Simulation summary

reaction Ta((CH3)3CNH)N* → TaN* + (CH3)3CNH* on N-terminated ε-TaN(10-11) by harmonic transition-state theory on optB88-vdW//rev-vdW-DF2 (remark: the same calculation in rev-vdW-DF2 missed its lab check on barriers; an earlier saddle may be higher) -> log10 k_f(200 °C) in s⁻¹ 4.9, log10 k_f(300 °C) in s⁻¹ 6.4, log10 k_f(400 °C) in s⁻¹ 7.5, log10 of the reverse rate coefficient in s⁻¹ per surface site at 300 °C, for unit coverages of the reacting species 5.0
cyclo[C(CH₂CH₃)(O)CHCHCHCHCH]* → cyclo[C(CH₂CH₃)(O)CHCCHCHCH]* + H* on Ru(0001) by harmonic transition-state theory on r2SCAN+rVV10//rev-vdW-DF2 (remark: the same calculation in rev-vdW-DF2 missed its lab check on barriers) -> log10 k_f(200 °C) in s⁻¹ 5.7, log10 k_f(300 °C) in s⁻¹ 7.0, log10 k_f(400 °C) in s⁻¹ 8.0, log10 of the reverse rate coefficient in s⁻¹ per surface site at 300 °C, for unit coverages of the reacting species 8.2
CH₃C(CH₂)N* + O* -> CH₃C(CH)N* + OH* on W (110) by harmonic transition-state theory on r2SCAN+rVV10//rev-vdW-DF2 (remark: the same calculation in rev-vdW-DF2 missed its lab check on barriers) -> log10(k_f/s⁻¹) at 200 °C, per site at unit coverages -0.2, log10(k_f/s⁻¹) at 300 °C, per site at unit coverages 2.1, log10(k_f/s⁻¹) at 400 °C, per site at unit coverages 3.8, log10 of the reverse rate coefficient in s⁻¹ per surface site at 300 °C, for unit coverages of the reacting species 8.6
reaction Al(acac)(CH3)* → Al(acac)* + CH3* on Mo(321), acac: acetylacetonate by harmonic transition-state theory on rev-vdW-DF2 (remark: this method missed its lab check on barriers) -> log10 k_f(200 °C) in s⁻¹ 10.6, log10 k_f(300 °C) in s⁻¹ 11.0, log10 k_f(400 °C) in s⁻¹ 11.2, log10 of the reverse rate coefficient in s⁻¹ per surface site at 300 °C, for unit coverages of the reacting species 5.5
the reaction CNH2* → CNH* + H* on Mo/N-terminated β-Mo2N(001) by harmonic transition-state theory on r2SCAN+rVV10//rev-vdW-DF2 (remark: the same calculation in rev-vdW-DF2 missed its lab check on barriers) -> log10 k_f(200 °C) in s⁻¹ 0.7, log10 k_f(300 °C) in s⁻¹ 3.0, log10 k_f(400 °C) in s⁻¹ 4.5
elementary step BH₂* + * → BH* + H* on Cu(111) by harmonic transition-state theory on optB88-vdW//rev-vdW-DF2 (remark: the same calculation in rev-vdW-DF2 missed its lab check on barriers) -> log10 k_f(200 °C) in s⁻¹ 7.8, log10 k_f(300 °C) in s⁻¹ 8.7, log10 k_f(400 °C) in s⁻¹ 9.3, log10 of the reverse rate coefficient in s⁻¹ per surface site at 300 °C, for unit coverages of the reacting species 11.0
cleavage reaction N₂H₄(a) → 2 NH₂(a) on the NH-covered Rh(111) facet (7.9 NH per square nanometre), simulation cell of 1.01 nm² in the surface plane by harmonic transition-state theory on RPBE//rev-vdW-DF2 (remark: the layer rearranges into a higher form than its reference, and a lower one may exist; the barrier may be too high, as the path starts above the reactants' lowest state; the reactant is unbound in this method, so this means little) -> log10 k_f(200 °C) in s⁻¹ 1.6, log10 k_f(300 °C) in s⁻¹ 3.5, log10 k_f(400 °C) in s⁻¹ 4.8
the reaction TaH3* → TaH2* + H* on Si-terminated TaSi2(10-12) by harmonic transition-state theory on rev-vdW-DF2 (remark: this method missed its lab check on barriers; the surface itself rearranges) -> log10 k_f(200 °C) in s⁻¹ 8.9, log10 k_f(300 °C) in s⁻¹ 9.7, log10 k_f(400 °C) in s⁻¹ 10.2, log10 of the reverse rate coefficient in s⁻¹ per surface site at 300 °C, for unit coverages of the reacting species 9.5
loss of one H atom from adsorbed SiH₄ to the Ir(111) surface, leaving SiH₃* and H*, at a silicon precoverage of 7.8 atoms per nm², simulation cell of 1.03 nm² in the surface plane by harmonic transition-state theory on RPBE//rev-vdW-DF2 (remark: the reactant is unbound in this method, so this means little) -> log10 k_f(200 °C) in s⁻¹ 8.1, log10 k_f(300 °C) in s⁻¹ 8.7, log10 k_f(400 °C) in s⁻¹ 9.1
reaction Ru(CH3C(CH)C(CH2)CH3)* → Ru* + CH3C(CH)C(CH2)CH3* on Ru/Si-terminated CsCl-type RuSi(110) by harmonic transition-state theory on optB88-vdW//rev-vdW-DF2 (remark: the same calculation in rev-vdW-DF2 missed its lab check on barriers; a much lower path may exist; an earlier saddle may be higher; only an estimate, as no saddle converged) -> log10 k_f(200 °C) in s⁻¹ -4.5, log10 k_f(300 °C) in s⁻¹ -1.6, log10 k_f(400 °C) in s⁻¹ 0.5, log10 of the reverse rate coefficient in s⁻¹ per surface site at 300 °C, for unit coverages of the reacting species 7.6
splitting of chemisorbed Al(CH₃)F into adsorbed Al(CH₃) and a fluorine adatom on Al-terminated RuAl(100) by harmonic transition-state theory on r2SCAN+rVV10//rev-vdW-DF2 (remark: the same calculation in rev-vdW-DF2 missed its lab check on barriers) -> log10 k_f(200 °C) in s⁻¹ 0.7, log10 k_f(300 °C) in s⁻¹ 2.7, log10 k_f(400 °C) in s⁻¹ 4.2, log10 of the reverse rate coefficient in s⁻¹ per surface site at 300 °C, for unit coverages of the reacting species 10.6
dissociation of adsorbed Ni(CH₃CH(CH₃)NC(CH₂)NCH(CH₃)CH₃) into adsorbed Ni and adsorbed CH₃CH(CH₃)NC(CH₂)NCH(CH₃)CH₃ on Ni/Si-terminated NiSi(111) by harmonic transition-state theory on optB88-vdW//rev-vdW-DF2 (remark: the same calculation in rev-vdW-DF2 missed its lab check on barriers) -> log10 k_f(200 °C) in s⁻¹ 5.5, log10 k_f(300 °C) in s⁻¹ 6.8, log10 k_f(400 °C) in s⁻¹ 7.7, log10 of the reverse rate coefficient in s⁻¹ per surface site at 300 °C, for unit coverages of the reacting species 7.4
the reaction AlHCl2* → AlHCl* + Cl* on Al-terminated γ-TiAl(110) by harmonic transition-state theory on optB88-vdW//rev-vdW-DF2 (remark: the same calculation in rev-vdW-DF2 missed its lab check on barriers) -> log10 k_f(200 °C) in s⁻¹ 9.0, log10 k_f(300 °C) in s⁻¹ 9.7, log10 k_f(400 °C) in s⁻¹ 10.2, log10 of the reverse rate coefficient in s⁻¹ per surface site at 300 °C, for unit coverages of the reacting species 11.7, log10 of the probability of reaction per surface impingement from the gas at 300 °C 0.0
the reaction AlHI2* → AlI2* + H* on Al-terminated θ-CuAl2(001) by harmonic transition-state theory on r2SCAN+rVV10//rev-vdW-DF2 (remark: the same calculation in rev-vdW-DF2 missed its lab check on barriers) -> log10 k_f(200 °C) in s⁻¹ 6.1, log10 k_f(300 °C) in s⁻¹ 7.3, log10 k_f(400 °C) in s⁻¹ 8.2, log10 of the reverse rate coefficient in s⁻¹ per surface site at 300 °C, for unit coverages of the reacting species 8.6, log10 of the probability of reaction per surface impingement from the gas at 300 °C 0.0
dissociation of adsorbed AlH(acac) into adsorbed AlH and adsorbed acac on Al/Sc-terminated Al₃Sc(111), acac: acetylacetonate by harmonic transition-state theory on r2SCAN+rVV10//rev-vdW-DF2 (remark: the same calculation in rev-vdW-DF2 missed its lab check on barriers; DFT didn't follow the whole path) -> log10 k_f(200 °C) in s⁻¹ 3.2, log10 k_f(300 °C) in s⁻¹ 4.6, log10 k_f(400 °C) in s⁻¹ 5.6, log10 of the reverse rate coefficient in s⁻¹ per surface site at 300 °C, for unit coverages of the reacting species 5.6
dissociation of adsorbed SiFCH₃ into adsorbed CH₃ and SiF on the Si-terminated NbSi₂(101̄2) surface by harmonic transition-state theory on optB88-vdW//rev-vdW-DF2 (remark: the same calculation in rev-vdW-DF2 missed its lab check on barriers) -> log10 k_f(200 °C) in s⁻¹ 2.0, log10 k_f(300 °C) in s⁻¹ 3.7, log10 k_f(400 °C) in s⁻¹ 4.9, log10 of the reverse rate coefficient in s⁻¹ per surface site at 300 °C, for unit coverages of the reacting species 1.4
reaction Ti(CH3CH(CH3)O)3(CH3C(CH3)O)* → Ti(CH3CH(CH3)O)3* + CH3C(CH3)O* on Si-terminated C49-TiSi2(021) (axes a < c < b) by harmonic transition-state theory on r2SCAN+rVV10//rev-vdW-DF2 (remark: the same calculation in rev-vdW-DF2 missed its lab check on barriers; the barrier may be too low, as DFT didn't follow the whole path) -> log10 k_f(200 °C) in s⁻¹ -3.8, log10 k_f(300 °C) in s⁻¹ -1.1, log10 k_f(400 °C) in s⁻¹ 0.8
the reaction Mo(PF3)4* → Mo(PF3)3* + PF3* on Si-terminated hexagonal MoSi2(10-11) by harmonic transition-state theory on optB88-vdW//rev-vdW-DF2 (remark: the same calculation in rev-vdW-DF2 missed its lab check on barriers) -> log10 k_f(200 °C) in s⁻¹ 6.8, log10 k_f(300 °C) in s⁻¹ 7.9, log10 k_f(400 °C) in s⁻¹ 8.6, log10 of the reverse rate coefficient in s⁻¹ per surface site at 300 °C, for unit coverages of the reacting species -5.3
Langmuir–Hinshelwood step TaCl* + H* → Ta* + HCl* on Al-terminated Al₃Ta(110) by harmonic transition-state theory on rev-vdW-DF2 (remark: this method missed its lab check on barriers; a lower minimum lies just before the saddle) -> log10(k_f/s⁻¹) at 200 °C, per site at unit coverages -8.6, log10(k_f/s⁻¹) at 300 °C, per site at unit coverages -4.8, log10(k_f/s⁻¹) at 400 °C, per site at unit coverages -2.1